DFT results

Formula  Case  Theory  Remark  CBM depth below vacuum [eV]
lead(II) selenide  two-dimensional (2D) nanosheet  MS2  -  3.1
SnGeTe2  two-dimensional (2D) nanosheet  HSE06@PBE  -  3.6
molybdenum(IV) telluride  two-dimensional (2D) nanosheet  rev-vdW-DF2  -  4.0
AlBSb2  sheet  r2SCAN meta-GGA  -  4.1
SnBiSbTe4  two-dimensional (2D) nanosheet  revPBE  -  4.2
Sn4S3Se  two-dimensional (2D) nanosheet  DFT (PBEsol)  doubtful  3.5
In4TeSeS2  two-dimensional (2D) nanosheet, +1% in-plane uniaxial strain perpendicular to the shortest lattice vector  DFT (PBEsol)  doubtful  4.5
bismuth tribromide  two-dimensional (2D) nanosheet  HSE06 hybrid DFT  -  4.2
In2SeS  two-dimensional (2D) nanosheet, uniaxially strained in-plane by +4%, normal to a shortest lattice vector, remaining dimensions unchanged  PBEsol+D3  -  4.6
Zr4SSe7  two-dimensional (2D) nanosheet, isotropic in-plane strain of -1.5%  r2SCAN meta-GGA  -  5.2
Pb2SSe  two-dimensional (2D) nanosheet  LAK  doubtful  2.5
MoSeTe  two-dimensional (2D) nanosheet, isotropic in-plane strain of -1.2%  DFT-LDA  doubtful  4.4